Computed values

HfCrSi2C4 in P3m1 by rMS-RPBEl → E_form 0.1 eV atom⁻¹
Pt3Cu in I4/mmm by DFT-LDA (remark: doubtful: it includes the strain energy of another functional's geometry) → E_form 0.0 eV atom⁻¹
SnZn4Te5 in P3m1 by HSE (remark: doubtful: it includes the strain energy of another functional's geometry) → E_form -0.5 eV atom⁻¹
LaAgSSe in R-3m by MACE-MPA-0 (machine-learned potential) → E_form -1.4 eV atom⁻¹
Pd2Cd5Cu in Cmmm by PET-OMat-S (machine-learned potential) (remark: doubtful: it relaxed to a cell whose proportions differ from the given one's by over 8%) → E_form -0.2 eV atom⁻¹
KBaHgAs in F-43m by PET-OMAD-S (machine-learned potential) → E_form -0.6 eV atom⁻¹
HfMo2Se5Te in Cm by optB86b-vdW (remark: doubtful: it includes the strain energy of another functional's geometry) → E_form -0.7 eV atom⁻¹
Y2In2AlN5 in R-3m by HSE → E_form -0.8 eV atom⁻¹
CdBe4S2Se3 in Imm2 by PET-MAD-S 1.6 (machine-learned potential) → E_form -1.0 eV atom⁻¹
BiPSe2I2 in Pm by r²SCAN (remark: doubtful: it includes the strain energy of another functional's geometry) → E_form -0.3 eV atom⁻¹
CuHg2AlTe4 in I-4 by mBEEF (remark: doubtful: it includes the strain energy of another functional's geometry) → E_form -0.4 eV atom⁻¹
CaSnN2 in I-42d by GGA-PBEsol → E_form -0.5 eV atom⁻¹
Sn2Ge3Si3 in Pm by DFT-LDA → E_form 0.1 eV atom⁻¹
CaZn2Ag2 in I4/mmm by MS2 (remark: doubtful: it includes the strain energy of another functional's geometry) → E_form -0.2 eV atom⁻¹
TiWS2Te2 in P-6m2 by r2SCAN+rVV10 → E_form -0.7 eV atom⁻¹
Au2AgZn in P4/mmm by DFT-LDA → E_form -0.2 eV atom⁻¹
Sn2SSe in R-3m by PET-OMAD-S (machine-learned potential) → E_form -0.5 eV atom⁻¹
Hg2Zn2STe3 in Pm by PET-OMat-S (machine-learned potential) → E_form -0.3 eV atom⁻¹
RbZnAuS2 in Cmme by WC (remark: doubtful: it includes the strain energy of another functional's geometry) → E_form -0.8 eV atom⁻¹
Pt4InGa3Ge4 in P-43m by MACE-MPA-0 (machine-learned potential) → E_form -0.5 eV atom⁻¹
NaSrTeI in R3m by SCAN (remark: doubtful: it includes the strain energy of another functional's geometry) → E_form -1.7 eV atom⁻¹
TiCuAl6 in P4/mmm by rSCAN (remark: doubtful: it includes the strain energy of another functional's geometry) → E_form -0.2 eV atom⁻¹
CdMgZnSSe2 in Cc by r²SCAN → E_form -1.1 eV atom⁻¹
NaInS2 in R3m by PET-OMat-S (machine-learned potential) → E_form -0.9 eV atom⁻¹
Tl6AsPO8 in P3 by DFT-LDA (remark: doubtful: it includes the strain energy of another functional's geometry) → E_form -1.4 eV atom⁻¹
NaLaHfSnO6 in R3 by SCAN+rVV10 → E_form -3.1 eV atom⁻¹
TaHfMo2P4 in Amm2 by BEEF-vdW → E_form -0.8 eV atom⁻¹
Cs3RbNa2P2 in P3m1 by SevenNet-l3i5 (machine-learned potential) → E_form -0.2 eV atom⁻¹
KAg3HfSe4 in P-43m by GAM → E_form -0.6 eV atom⁻¹
Pd2AuIn2 in P3m1 by SCAN (remark: doubtful: it includes the strain energy of another functional's geometry) → E_form -0.5 eV atom⁻¹
Ga5Sb3Se3 in Pmm2 by GGA-PBEsol → E_form -0.3 eV atom⁻¹
MnCoPtAl in F-43m by DFT-LDA → E_form -0.5 eV atom⁻¹